Simulation summary

compound; symmetry; system; method; E_surf [J/m^2]
Pa3Sc (111) surface; Pm-3m; -; DFT-PBE; 1.4
defect chalcopyrite ZnGa2S4 (103) surface; -; -; r²SCAN+rVV10; 0.8
La2RuTl (111) surface; P4/mmm; -; r²SCAN+rVV10; 0.9
Li2Ca3Rh7 (0001) surface; R-3m; different surface termination; DFT-r2SCAN; 1.2